Formula; Space group; System; Functional; Remark; Result
monoclinic Ba2P3Pa; C2/m, #12; -; DFT-r2SCAN; -; "computed smallest direct gap 1.05 eV; computed energy gap including spin-orbit interaction 0.87 eV"
Y2Ni12Sb7; P-6; (21-31) surface, no spin; DFT-r2SCAN; perhaps lowered by a distortion; surface energy per unit area 0.94 J/m²
monoclinic Cu2GeS3SeZn; Cm, #8; -; DFT-r2SCAN; -; V/N 19.3 A^3/atom
monoclinic Nb2O6Ta; P2_1/c, #14; -; DFT-r2SCAN; -; V/N 11.7 A^3/atom
monoclinic Ba5Pd2 (111); C2/c, #15; -; DFT-r2SCAN; -; electron work function 2.32 eV
hexagonal PSb3Zr5 (10-11); P6_3/mcm, #193; -; DFT-r2SCAN; -; electron work function 3.88 eV
monoclinic BiSb3Se6 (20-1); P2_1/m, #11; slab: large; learned potential, on a structure that it relaxed and DFT didn't; -; CO adsorption energy E_ads by machine-learned force field (MLFF-optimised geometry, not re-optimised with DFT) -0.19 eV
rhombohedral CsPrS2; R-3m, #166; -; DFT-r2SCAN; -; "position of the hole polaron level relative to the valence band edge 0.55 eV; E_ST (hole) 0.12 eV"
orthorhombic C3TiV2 (010); Immm, #71; -; DFT-r2SCAN; -; electron work function 4.05 eV
tetragonal Ba2S3; I4_1md, #109; -; DFT-HSE06; -; computed energy gap 2.63 eV
tetragonal As2K2PPt4; I-4m2, #119; -; DFT-r2SCAN; -; formation enthalpy -0.48 eV/atom
antiperovskite Mn3ZnN; Pm-3m; -; DFT-r2SCAN; -; total magnetic moment per atom 0.00 μB/atom
triclinic Rb2Se2O5 (rubidium diselenite); P1, #1; -; r2SCAN+rVV10; with most of the surface rearranged; percentage area of the main crystallographic form in the equilibrium habit 27 %
rock-salt titanium monocarbide (100); -; -; the study of adsorption in HSE06+D4 (starting from r2SCAN's structures); -; "energy of adsorption of hydrogen from D4-corrected HSE06 -0.70 eV; energy of adsorption of nitrogen from D4-corrected HSE06 0.06 eV; HSE06+D4 adsorption energy difference (H minus N) -0.77 eV"
triclinic B4Li6O12Zn3; P-1, #2; -; DFT-r2SCAN; -; "crystallographic density D_x 3.16 g/cm3; energy relative to competing phases -9 meV per atom; E_coh per atom 5.22 eV/atom"
monoclinic Lu2O6W (11-1); P2/c, #13; -; DFT-r2SCAN; -; surface energy per unit area 1.20 J/m²